Calculated properties

HSE predicts that a neutral Nb vacancy (site 3 of 5) in Ta2Nb9 (space group C2/m) (33-atom cell) has a density of states within about 0.4 eV of the Fermi level of 1.127 states/eV per atom.
HSE predicts that Zn_Cu (site 1 of 3) in Cu3Mo2O9 (space group P-1) (1 in every 6 substituted) (remark: doubtful) has a calculated widest gap near the Fermi level of 3.288 eV, a calculated gap between filled and empty levels of 3.288 eV, a net spin moment of the cell of 3 μB and a largest spin moment on one atom of 0.733 μB.
r2SCAN+D3(BJ)-ATM gives Sb_Se in MgCd2S2Se (space group Imm2) (1 in every 5 substituted) a calculated gap between filled and empty levels of 0.538 eV.
r²SCAN gives CaRhSn2 (space group P2_1/m) a volume of 22.2 Å³ per atom.
r²SCAN gives Mg4Rh3Cu(1 0 0) surface (space group I4/mmm) (10.9 Å thick film) a surface energy of 1.55 J/m².
MACE-MPA-0 (machine-learned potential) gives Sr2AsCl(11-20) surface (space group R-3m) (11.1 Å thick film) a surface energy of 0.63 J/m².
r²SCAN predicts that neutral N_i in Hf6O (space group P-31m) (28-site supercell) has a largest shift of a host atom of 0.033 Å.
r²SCAN predicts that neutral Va_V in V2W (space group Fd-3m) (24-site supercell) has a density of states within about 0.4 eV of the Fermi level of 0.757 states/eV per atom.
PET-OMAD-S (machine-learned potential) gives the (010) surface of HfNb2Sn (space group P21/m) (7.2 Å film) (remark: doubtful) a surface energy of 2.00 J/m².
vdW-DF-cx gives neutral Ag_i in Ca6Ag16N (space group Im-3m) (pure-element reservoirs, 46-atom supercell) (remark: doubtful: it includes the strain energy of another functional's geometry) a formation energy of 1.70 eV.
r²SCAN predicts that AgPdZnSi2 (space group C2) (remark: doubtful) has an energy of mixing from Pd2ZnSi2 and Ag2ZnSi2 in the C2/m structure of 6.628 meV/atom.
GGA-PBEsol gives Ge_Si (5-fold site) in CaZrFe4Si4 (space group P4/mmm) (1 in every 16 substituted) (remark: doubtful) a mean distance from the doped site to its 5 nearest neighbours of 2.308 Å.
HSE gives Rh_Os (site 2 of 2) in OsSi2 (space group Cmce) (1 in every 8 substituted) a calculated widest gap near the Fermi level of 1.179 eV and a calculated gap between filled and empty levels of 0.000 eV. As measured, undoped OsSi2 (Cmce) has a band gap of 1.4 eV (approximate, from intrinsic conduction, high-temperature resistivity).
HSE predicts that a (110) film of MgZrPd2 (about 9 Å thick, with Zn for the outermost Mg) has a work function of 4.08 eV.
r2SCAN+D3(BJ)-ATM gives AgCu4Zn5(1 1 0) surface (space group P4/mmm) (8.1 Å thick film) a calculated band gap of 0.00 eV.
HSE predicts that Cr4AuGeC2(11-20) surface (space group P-6m2) (5.8 Å thick film) (remark: doubtful: it includes the strain energy of another functional's geometry) has a surface energy of 0.58 J/m².
SevenNet-0 (machine-learned potential) predicts that a neutral Pb-on-Cd antisite (site 1 of 4) in PbCd2Te3 (space group P1) (36-atom cell, from the pure elements) has a formation energy of 0.24 eV.
r2SCAN+D3(BJ)-ATM+SOC predicts that neutral Pd_Pt (site 4 of 4) in Pt9Pd2Sb (space group P4/mmm) (24-site supercell) has a density of states within about 0.4 eV of the Fermi level of 1.055 states/eV per atom.
GGA-PBEsol predicts that Co4Pt2Cu(11-20) surface (space group R-3m) (5.2 Å thick film) has a work function of 4.76 eV.
GGA-PBEsol predicts that Hf3Zr3FeSe2 (space group P31m) has a density of states within about 0.4 eV of the Fermi level of 0.709 states/eV per atom.
HSE predicts that Sn_Ga in MAX-phase Ti2GaN (1 in every 8 substituted) has a substitution energy of 0.52 eV.
r²SCAN gives a (100) slab of Mg3Hf2TiN6 (thickness: approx. 13 Å, indexing: ordered cell, substitution: Zn for outermost Mg) an electron affinity of 3.14 eV.
GGA-PBEsol gives a (001) slab of CoRh2Te4 (thickness: approx. 12 Å, indexing: ordered cell, substitution: Se for outermost Te) a work function of 4.93 eV.
r2SCAN+SOC gives Y_Ca (site 1 of 2) in Ca2InGaN2 (space group P4mm) (1 in every 8 substituted) (remark: doubtful: it includes the strain energy of another functional's geometry) a substitution energy of -1.65 eV.
HSE gives ZrMnGe(0 0 1) surface (space group I4/mmm) (13.5 Å thick film) a net magnetic moment of 1.16 μB per atom.
r²SCAN gives neutral H_i in Ba2F2BrI (space group P4mm) (24-site supercell) a net spin moment of the cell of 1 μB.
mTASK predicts that the (100) surface of ScTaO4 (space group Pmn21) (7.8 Å film) has an ionization potential of 7.60 eV.
OFR2 predicts that a neutral C interstitial in Ti2ZnAl (space group P4/mmm) (32-atom cell, from the pure elements) (remark: doubtful: it includes the strain energy of another functional's geometry) has a formation energy of -0.83 eV.
HSE gives ordered Ba0.5Sr0.5Cl2(11-20) surface (space group R-3m) (7.5 Å thick film) a surface energy of 0.28 J/m².
r²SCAN gives neutral Va_Fe in ScVFe4 (space group F-43m) (24-site supercell) (remark: doubtful) a mean outward shift of the defect site's first shell of neighbours of -0.042 Å and a largest shift of a host atom of 0.046 Å.
rVV10 predicts that a 2D form of Li2TeCl6 (space group P-31m) (thickness of 2 layers) has a mean electron effective mass of 0.96 electron masses.
r²SCAN predicts that neutral Ag_Pd in Pd3Ag2S (space group P4_132) (pure-element reservoirs, 24-atom supercell) has a formation energy of 0.85 eV.